DFT results

With PET-OMAD-S (machine-learned potential), we obtain for the (11-20) surface of B2NP (P3m1) (8.7 Å film) a γ_surf of 0.2 J/m2.
Calculations on the La_Mg defect (site 1 of 3) in trigonal magnesium zinc oxide (Mg3Zn5O8) (P3m1) (substituted fraction x = 1/9) with DFT-PBEsol yield an energy of substitution of 0.1 eV.
With DFT (LDA), we obtain for BiSbS2Te (P2/m) a heat of formation of -0.2 eV/atom.
Calculations on the neutral V_Cr defect in spinel CdCr2Se4 (Fd-3m) (supercell size: 28 atoms) with DFT-PBEsol yield a net spin magnetization integrated over the cell of 18 Bohr magnetons and a maximum atom-resolved spin moment of 2.751 Bohr magnetons.
With PBE+D3(BJ), we obtain for Au2BrI (Amm2) a mean density of states in a window of roughly ±0.4 eV centred on E_F of 0.157 states/eV per atom.
As measured, SeS3 (phase not stated) has a density of 2.44 g/cm³. With PBE+D3(BJ), we obtain for orthorhombic SeS3 (Cmc21) a mass per unit volume of 3.441 g cm⁻³, a ⟨d_NN⟩ of 2.149 angstrom, an a-axis lattice constant of 5.053 angstrom, a length of lattice vector b of 8.317 angstrom, a cell length c of 8.046 angstrom and a mean nearest-neighbour distance of Se of 2.231 angstrom.
Calculations on the Pb_Sb defect in rhombohedral Sb (R-3m) (6.25% Pb doping, -1% biaxial strain in the (0001) plane) with DFT-PBEsol yield a mean density of states in a window of roughly ±0.4 eV centred on E_F of 0.280 states/eV per atom.
With PBE+D3(BJ), we obtain for monoclinic Bi4S3Se3 (C2/m) a heat of formation of -0.4 eV/atom.